Calculated properties

Within rev-vdW-DF2//r²SCAN+rVV10, the reaction O-[C3H9Si]* + HfCp(NMe2)3 → O-Hf(C5H5)(NMe2)2* + [C3H9Si]NMe2 (HfCp(NMe2)3 = (cyclopentadienyl)tris(dimethylamido)hafnium) at a full inhibitor layer of (dimethylamino)trimethylsilane (bound by SiMe3(NMe2) + H* → SiC3H9* + C2H7N; 2.8 per nm²) on amorphous SiO2 with 4.1 OH/nm² (slab cell with a surface area of 1.45 nm²) (remark: not checked against measurements; an unconfirmed saddle; one patch of a glass that a learned potential made; the slab has a lower form) is found to have a ΔE‡ relative to the separated reactants of 2.21 eV and a ΔE‡ (from the adsorbed state) of 2.75 eV. Within ωB97M-V//r²SCAN+rVV10, the reaction Ru(tmm)(CO)3 → Ru(tmm)(CO)2* + CO (Ru(tmm)(CO)3 = tricarbonyl(trimethylenemethane)ruthenium) at a full inhibitor layer of butyltrihydroxysilane (bound by Si(nBu)(OH)3 + NH2* → SiC4H11O3* + NH3; 3.4 per nm²), less one molecule per cell, on a-Si3N4 surface bearing 4.3 NH2 groups and 4.3 NH groups per nm² (slab cell with a surface area of 1.16 nm²) (remark: not checked against measurements; its edge-sharing tetrahedra may be unusually reactive; one patch of a glass that a learned potential made; the reference layer relaxed to a lower form; the slab has a lower form) is found to have a ΔE‡ relative to the separated reactants of 1.20 eV, a ΔE‡ (from the adsorbed state) of 2.00 eV, a transition-state energy difference between the inhibited and uninhibited surfaces (inhibited − uninhibited, each at its best site) of 0.35 eV, a reaction energy to the adsorbed products, relative to the separated reactants of 0.69 eV and a ΔE, separated reactants → separated products of 0.70 eV. The reaction Hf(NMe2)4 → C8H23HfN4* + H* (by C-H scission; Hf(NMe2)4 = tetrakis(dimethylamido)hafnium) at a full inhibitor layer of trichloro(propyl)silane (bound by Si(nPr)Cl3 → SiC3H7* + 3 Cl*; 1.3 per nm²) on bare W(110) (1.48 nm² cell) was studied in optB88-vdW//r²SCAN+rVV10 (remark: not checked against measurements; the inhibitors move aside, over an unknown barrier), where its ΔE‡ relative to the separated reactants equals -0.52 eV, its ΔE‡ (from the adsorbed state) equals 0.92 eV, its transition-state energy difference between the inhibited and uninhibited surfaces (inhibited − uninhibited, each at its best site) equals 2.40 eV and its reaction energy to the adsorbed products, relative to the separated reactants equals -0.97 eV. The reaction HfCl4 → HfCl3* + Cl* at a full inhibitor layer of acetic acid (bound by AcOH → C2H3O2* + ½ H2; 7.6 per nm²) on clean Ru(0001) (slab cell with a surface area of 1.57 nm²) was studied in rev-vdW-DF2//r²SCAN+rVV10 (remark: not checked against measurements; the inhibitors move aside, over an unknown barrier), where its ΔE‡ relative to the separated reactants equals 1.67 eV, its ΔE‡ (from the adsorbed state) equals 1.98 eV, its transition-state energy difference between the inhibited and uninhibited surfaces (inhibited − uninhibited, each at its best site) equals 4.00 eV and its reaction energy to the adsorbed products, relative to the separated reactants equals 1.13 eV. Within rev-vdW-DF2//r²SCAN+rVV10, the reaction BuCCH → C6H9* + H* (by C-H scission; BuCCH = 1-hexyne) on amorphous Al2O3 with 7.2 OH/nm² (slab cell with a surface area of 1.11 nm²) (remark: r2SCAN+rVV10 missed its lab check on barriers; a lower path may exist; one patch of a glass that a learned potential made; the slab has a lower form) is found to have a ΔE‡ relative to the separated reactants of 0.51 eV.